tetragonal VPd<sub>5</sub>As in P4/mmm was studied in LDA, where its net spin moment equals 0.24 Bohr magnetons per atom. orthorhombic ErFeC<sub>2</sub> in Amm2 was studied in LDA+U, where its net spin moment equals 0.82 Bohr magnetons per atom. WFe2Ni in P4/mmm (-0.8% biaxial strain in the (001) plane) was studied in PBEsol, where its net spin moment equals 0.41 Bohr magnetons per atom. tetragonal plutonium diselenide (PuSe<sub>2</sub>) in P4/nmm was studied in PBEsol+SOC, where its net spin moment equals 1.54 Bohr magnetons per atom. Within LDA, tetragonal WIr<sub>2</sub>Co in I4/mmm (spins up-down-up-down) is found to have a net spin moment of 0.00 Bohr magnetons per atom. VGaF3 in Pm-3m (-1% biaxial strain in the (001) plane) was studied in r2SCAN+rVV10, where its net spin moment equals 0.00 Bohr magnetons per atom. Within r2SCAN, trigonal Cs<sub>2</sub>LiCrH<sub>6</sub> in P-3m1 (spins ferromagnetic) is found to have a net spin moment of 0.30 Bohr magnetons per atom. Within LDA, rhombohedral CrNiF<sub>6</sub> in R-3 (-2% biaxial strain in the (0001) plane) is found to have a net spin moment of 0.00 Bohr magnetons per atom. tetragonal MnPb<sub>4</sub>S<sub>2</sub>Te<sub>3</sub> in I4mm was studied in HSE06, where its net spin moment equals 0.50 Bohr magnetons per atom. Within HSE06, trigonal Rb<sub>2</sub>AgCrI<sub>6</sub> in P-3m1 (spins alternating (0001) planes) is found to have a net spin moment of 0.00 Bohr magnetons per atom. Within r2SCAN+SOC, SrRuTeO6 in P312 (-2.25% biaxial strain in the (0001) plane) is found to have a net spin moment of 0.22 Bohr magnetons per atom. cubic WAgCoCu in F-43m was studied in LDA (remark: doubtful), where its net spin moment equals 0.15 Bohr magnetons per atom. trigonal Fe<sub>3</sub>Al<sub>2</sub>Si in P-3m1 (+2% biaxial strain in the (0001) plane) was studied in PBEsol, where its net spin moment equals 0.17 Bohr magnetons per atom. Within PBEsol, orthorhombic Ru<sub>6</sub>Zn<sub>5</sub>Sn in Cmmm is found to have a net spin moment of 0.17 Bohr magnetons per atom. Within LDA+U, Cu2NiO2 in C2/c (spins up-up-down-down) is found to have a net spin moment of 0.00 Bohr magnetons per atom. Within PBE0, orthorhombic Na<sub>3</sub>PuO<sub>4</sub> in Fmmm (+3.6% biaxial strain in the (001) plane) is found to have a net spin moment of 0.38 Bohr magnetons per atom. tetragonal Hf<sub>3</sub>VCo<sub>4</sub> in P4/mmm (+2% biaxial strain in the (001) plane, other dimensions held) was studied in HISS, where its net spin moment equals 0.63 Bohr magnetons per atom. Within HISS, tetragonal UNi<sub>2</sub>P<sub>2</sub> in I4/mmm (+2.25% uniaxial strain along [110]) is found to have a net spin moment of 0.46 Bohr magnetons per atom. cubic In<sub>2</sub>MnZnF<sub>6</sub> in Fm-3m (-1% uniaxial strain along [110]) was studied in HSEsol, where its net spin moment equals 0.50 Bohr magnetons per atom. cubic Co<sub>2</sub>NiAl in Fm-3m (+1.6% uniaxial strain along [111]) was studied in SCAN, where its net spin moment equals 0.75 Bohr magnetons per atom. Within LDA, tetragonal Co<sub>4</sub>PtPd<sub>2</sub>Ni<sub>3</sub> in P4mm is found to have a net spin moment of 0.96 Bohr magnetons per atom. tetragonal Pt<sub>4</sub>AuNi<sub>5</sub> in P4/mmm (spins ferromagnetic) was studied in optB86b-vdW, where its net spin moment equals 0.44 Bohr magnetons per atom. orthorhombic ordered Hf<sub>2</sub>Fe<sub>2</sub>CuRhAl<sub>0.5</sub>In<sub>1.5</sub> in Fmm2 (+1% biaxial strain in the (001) plane) was studied in r2SCAN (remark: doubtful), where its net spin moment equals 0.20 Bohr magnetons per atom. cubic BaSrPbRuO<sub>6</sub> in F-43m was studied in OFR2 (remark: not the ground state), where its net spin moment equals 0.32 Bohr magnetons per atom. Within r2SCAN, Pd3FePt4 in P4/mmm (on the lattice of Mn3FePt4) is found to have a net spin moment of 0.56 Bohr magnetons per atom. Within HSE06, monoclinic MoAu<sub>5</sub> in P2/m (+1.6% biaxial strain in the (001) plane, other dimensions held) is found to have a net spin moment of 0.00 Bohr magnetons per atom. monoclinic Pd<sub>3</sub>PtNi<sub>6</sub> in Cm (Cm order with 41% unlike pairs) was studied in r2SCAN+rVV10, where its net spin moment equals 0.63 Bohr magnetons per atom. ErZrCo2 in Fm-3m was studied in PBEsol+U (remark: doubtful: the run may have ended in a false, metastable or unconverged electronic or spin state), where its net spin moment equals 0.99 Bohr magnetons per atom. Within HSE06, Fe4Se5 in Cmcm (remark: not the ground state; doubtful: the result may owe much to the strain of another method's geometry) is found to have a net spin moment of 0.90 Bohr magnetons per atom. Within HISS, L12 FePd<sub>3</sub> (-1.6% uniaxial strain along [110]) (remark: doubtful: the cells may be in different spin or electronic states, so their differences needn't come from the stated change) is found to have a net spin moment of 1.07 Bohr magnetons per atom. Experimentally, unstrained FePd3 (Cu3Au type, Pm-3m) has a saturation moment per atom of 1.1 μB (polycrystal, atomically ordered, extrapolated to 0 K, magnetisation). orthorhombic Mn<sub>3</sub>Co<sub>3</sub>Ni<sub>2</sub> in Immm was studied in HSE06, where its net spin moment equals 2.21 Bohr magnetons per atom. cubic FeZn<sub>6</sub> in Fm-3m was studied in PBEsol, where its net spin moment equals 0.14 Bohr magnetons per atom.